{"formula": "monoclinic calcium magnesium germanide (Ca3Mg4Ge4)", "sg": "C2/m", "case": "V_Ca[0] (13-fold site), supercell of 33 atoms", "xc": "HSE06", "DOS within ~0.4 eV of EF [states/eV per atom]": 0.147}